Task: estimate the r2SCAN+rVV10 result for a (001)-oriented Pt3Te26 surface [C2/m, monoclinic].
Answer: γ_surf 0.17 J/m²

Task: estimate the r²SCAN result for the (021) surface of Nb6IrSi [Pmna].
Answer: γ_surf 2.52 J/m²